Computed values

According to EAM (force field), the Mo-Ag-Cu compound Mo2Ag2Cu (I4mm, no. 107) (at p = 12 GPa) (remark: doubtful: it relaxed to a cell whose proportions differ from the given one's by over 8%) has a lowest optical phonon at the zone centre (negative if imaginary) of 88.45 cm⁻¹.